| Compound | Space group | Case | experimental value | Functional | Remark | Result |
|---|---|---|---|---|---|---|
| Au$_{3}$Zn$_{2}$ | Immm | - | - | MVS | - | calculated E$_{g}$ 0.00 eV |
| B5N3As2 | Amm2 | - | - | DFT (r2SCAN) | - | heat of formation -0.34 eV per atom |
| iron digermanide | P4$_{2}$/mnm | - | FeGe2 (tetragonal, I4/mcm): density 7.7 g/cm³ | DFT (r2SCAN) | - | unit cell dimension a 5.797 Å; c 2.928 Å; ρ$_{calc}$ 6.788 g/cc; mean nearest-neighbor separation 2.300 Å |
| Ta$_{2}$W$_{2}$Mo | I4mm | +1% uniaxial strain along [100] | - | EAM (force field) | - | energy relative to the unstrained structure 1.254 meV per atom; uniaxial stress (tension positive) 2.412 GPa |
| monoclinic Cu$_{2}$SiS$_{3}$ | - | +3% biaxial strain in the (001) plane, other dimensions held | - | DFT (r2SCAN) | - | energy relative to the unstrained structure 19.23 meV per atom; ⟨σ$_{∥}$⟩ (tension positive) 5.455 GPa |
| NaGaSe$_{2}$ | I$\bar{4}$2d | - | - | DFT-PBEsol | - | calculated E$_{g}$ 1.75 eV |
| phosphorus trichloride | P6$_{3}$ | - | - | HSE06+D3 | - | atomic volume 33.0 Å3/atom |
| Cd2ZnSeSTe | C2 | - | - | hybrid DFT (HSE06) | - | calculated E$_{g}$ 1.42 eV |
| TiCuZnAl | F$\bar{4}$3m | - | - | HSE03+SOC | without LO-TO splitting | highest Γ-point phonon frequency 265 cm-1 |
| NaGaIn$_{2}$Br$_{6}$ | R$\bar{3}$ | on the lattice of NaGaIn2Cl6 | - | DFT (r2SCAN) | - | lowest optical-branch frequency at the BZ center (negative for an imaginary mode) 27.09 cm-1; orientationally averaged electronic relative permittivity ε$_{r}$,∞ 4.998; directionally averaged long-wavelength refractive index 2.236 |
| Ti3Zn2Ga | Cmmm | - | - | hybrid DFT (HSE06) | - | heat of formation -0.29 eV per atom |
| La$_{2}$Ta$_{3}$NbIr$_{4}$ | C222 | - | - | DFT-PBEsol | - | longitudinal sound velocity v$_{l}$ (polycrystalline) 4.253 km s⁻¹; aggregate shear-wave velocity V$_{S}$ 2.061 km s⁻¹; elastic Debye temperature θ$_{D}$ 250.9 K |
| ScMo5 | C2/m | at 6 GPa | - | r²SCAN+D3(BJ) | - | atomic volume 15.6 Å3/atom |
| HfTaAg | P4/nmm | - | - | HSE12 | - | calculated E$_{g}$ 0.00 eV |
| Na$_{7}$NbO$_{6}$ | R3 | - | - | GW (G0W0@r²SCAN) | - | calculated direct band gap 4.878 eV |
| NbCo$_{3}$Al$_{2}$ | P4/mmm | - | - | SevenNet-0 (machine-learned potential) | - | atomic volume 12.7 Å3/atom |
| TaNbB$_{4}$ | Pmmm | 1 + 1 superlattice | - | DFT-PBEsol | - | bulk modulus B 311 GPa |
| HfTaAlC | P-6m2 | on the lattice of TiTaAlC | - | DFT-PBEsol | - | ab-plane electron-phonon resistivity at 300 K 19.41 micro-ohm cm; phonon-limited resistivity along the c axis at 300 K 25.66 micro-ohm cm; electron-phonon coupling parameter 0.272; conduction-electron mean free path at 300 K 10.57 nm |
| CaSc$_{2}$Ir$_{3}$ | P4/mmm | - | - | PET-OMat-S (machine-learned potential) | - | elastic stiffness constant C$_{44}$ 59.80 GPa; ν$_{VRH}$ 0.314; longitudinal sound velocity v$_{l}$ (polycrystalline) 4.194 km s⁻¹; aggregate shear-wave velocity V$_{S}$ 2.184 km s⁻¹; elastic Debye temperature θ$_{D}$ 278.3 K |
| Cu$_{2}$HgGeTe$_{3}$Se | Cm | - | - | hybrid DFT (HSE06) | doubtful: it includes the strain energy of another functional's geometry | heat of formation -0.25 eV per atom |
| CsPbO$_{6}$I | P312 | - | - | DFT-PBEsol | - | conduction-band effective mass 0.52 m_e |
| Zr$_{2}$MoMg | P4/mmm | - | - | mBEEF | - | heat of formation -0.04 eV per atom |
| SiS$_{2}$F$_{5}$ | C2/m | - | - | DFT (LDA) | - | heat of formation -2.26 eV per atom |
| NaTaOCl$_{4}$ | C2 | -1.6% biaxial strain in the (100) plane | - | HSE06+D3(BJ) | without LO-TO splitting | highest Γ-point phonon frequency 524 cm-1 |
| Co2FePd5 | I4/mmm | - | - | DFT-PBEsol | - | net spin moment 1.10 μB per atom |
| LiPt$_{2}$Au$_{9}$ | P$\bar{3}$m1 | - | - | DFT (r2SCAN) | - | density of states N(E) averaged over approximately E$_{F}$ ± 0.4 eV 0.310 states/eV per atom |
| LaGaSe$_{2}$ | P2$_{1}$ | +3% biaxial strain in the (001) plane, other dimensions held | - | hybrid DFT (HSE06) | - | mean nearest-neighbor separation 2.710 Å; d$_{min}$(Ga–first shell) 2.510 Å; largest Ga–ligand distance in the first coordination shell 3.469 Å |
| Ca$_{4}$MgTe$_{5}$ | Immm | - | - | DFT (LDA) | - | atomic volume 29.5 Å3/atom |
| Nb$_{5}$Zn | P$\bar{6}$2m | - | - | hybrid DFT (HSE06) | - | heat of formation 0.23 eV per atom |
| CsSrGaCl6 | P312 | - | - | DFT-PBEsol | - | conduction-band effective mass 0.85 m_e |
| NaScOsH$_{6}$ | F$\bar{4}$3m | on the lattice of NaLaOsH6 | - | DFT-PBEsol | without LO-TO splitting | highest Γ-point phonon frequency 1907 cm-1 |
| CdPb$_{5}$Se$_{6}$ | C2/m | - | - | DFT-PBEsol | doubtful | orientationally averaged electronic relative permittivity ε$_{r}$,∞ 20.33; directionally averaged long-wavelength refractive index 4.509 |